First-principles data

Q: What does DFT-r2SCAN give for the (100) surface of PdNiGeSi in Pmn21 (3.5 Å film)?
A: The density of states N(E) averaged over approximately E_F ± 0.2 eV is 0.475 states/eV per atom.